Calculated properties

According to r2SCAN, calcium zinc oxide (Ca3ZnO4) [Cmmm, orthorhombic] has an E_form of -2.76 eV/atom.
According to PBEsol, Ag2In5Al [I4/mmm] has an E_form of 0.09 eV/atom.
At the HSE06 level, Li2SnSTe2 [P3m1] shows an E_form of -0.58 eV/atom.
According to r2SCAN, silver arsenide (Ag3As) [Pmmn, orthorhombic] has an E_form of 0.08 eV/atom.
According to OFR2, the Ca-Pt-Al compound CaPtAl [P4/nmm, tetragonal] has an E_form of -0.96 eV/atom.
According to rev-vdW-DF2, scandium zinc antimonide (ScZn2Sb) [I4/mmm, tetragonal] (remark: doubtful: it includes the strain energy of another functional's geometry) has an E_form of -0.28 eV/atom.
Experiment gives ZnWO4 (monoclinic, P2/c) a formation enthalpy of -1273.8 kJ/mol, or -2.2003 eV/atom (298 K). At the r2SCAN+rVV10 level, zinc tungsten oxide (ZnWO4) [I41/a, tetragonal] (remark: doubtful: it relaxed to a cell whose proportions differ from the given one's by over 8%) shows an E_form of -2.06 eV/atom.
According to r2SCAN, scandium tantalum carbide (ScTaC2) [R-3m, rhombohedral] has an E_form of -0.89 eV/atom.
According to PET-OMAD-S (machine-learned potential), calcium zinc platinum germanide (CaZnPtGe2) [I-4m2, tetragonal] has an E_form of -0.59 eV/atom.
According to r2SCAN+rVV10, TiVSi [P4/nmm] (remark: doubtful: it includes the strain energy of another functional's geometry) has an E_form of -0.73 eV/atom.
At the r2SCAN+rVV10 level, Sn3GeS4 [Pm, monoclinic] shows an E_form of -0.51 eV/atom.
At the PBEsol level, Al5GaN3P3 [P3m1, trigonal] shows an E_form of -0.70 eV/atom.
According to r2SCAN, Y3GaAlN5 [I4mm] has an E_form of -1.22 eV/atom.
At the PBEsol level, barium zinc oxide (BaZnO2) [Cmcm, orthorhombic] shows an E_form of -2.10 eV/atom.
According to rVV10, ThCaIBr5 [P1, triclinic] has an E_form of -2.06 eV/atom.
At the r2SCAN level, the Ti-Ir compound Ti3Ir [Immm, orthorhombic] shows an E_form of -0.62 eV/atom.
At the MS2 level, CsBeCl3 [Cmc21] (remark: doubtful: it includes the strain energy of another functional's geometry) shows an E_form of -1.84 eV/atom.
At the r2SCAN+SOC level, silver bismuth sulfide (Ag3BiS4) [I-42m, tetragonal] shows an E_form of -0.07 eV/atom.
According to PBEsol, IrSiGe [Pmn21, orthorhombic] has an E_form of -0.37 eV/atom.
At the r2SCAN+rVV10 level, Si4As7N [R3] shows an E_form of 0.09 eV/atom.
At the SevenNet-l3i5 (machine-learned potential) level, the Sc-Ni-Hg compound Sc3Ni2Hg [P4/mmm, tetragonal] shows an E_form of -0.48 eV/atom.
According to r2SCAN, InAl3GaBAs6 [Cm, monoclinic] has an E_form of -0.34 eV/atom.
According to PET-MAD-S 1.6 (machine-learned potential), AlIn4As4Sb [R3m, rhombohedral] has an E_form of -0.37 eV/atom.
At the PBEsol level, TaNbPd4 [Pmmm] shows an E_form of -0.47 eV/atom.
At the vdW-DF3-opt2 level, Hg4BeS4Te [R3m, rhombohedral] shows an E_form of -0.23 eV/atom.
At the LDA level, Rh2Zr2AsP [P-4m2, tetragonal] (remark: doubtful: it includes the strain energy of another functional's geometry) shows an E_form of -1.07 eV/atom.
According to r2SCAN, the Cu-Au-In compound Cu2AuIn [P4/mmm, tetragonal] has an E_form of -0.06 eV/atom.
According to PBEsol, ThCs2Cl4IBr [Cm, monoclinic] has an E_form of -2.08 eV/atom.
At the PBEsol level, the Co-Ir compound CoIr7 [Fm-3m, cubic] shows an E_form of 0.03 eV/atom.
At the PET-OMat-S (machine-learned potential) level, MnCo5 [P-62m] shows an E_form of 0.04 eV/atom.
At the r2SCAN+SOC level, the Ti-Ta-Ru compound Ti3TaRu4 [P4/mmm, tetragonal] (remark: doubtful: it includes the strain energy of another functional's geometry) shows an E_form of -0.74 eV/atom.
According to r2SCAN+D3(BJ), Mo4TeSSe6 [Cm, monoclinic] has an E_form of -0.72 eV/atom.